First-principles data

Task: estimate the r2SCAN+rVV10 result for a single Co adatom on the Al_0.75Zn_0.25 top layer of Al(111) (remark: a lower site may have been missed; functionals disagree on its spin; the added element's arrangement is assumed).
Answer: distance to the nearest Al atom (at the easiest hop's saddle) 2.35 Å, height above the clean surface's outermost atom (at the easiest hop's saddle) 1.67 Å and magnitude of its Hirshfeld spin moment (at the easiest hop's saddle) 1.82 μB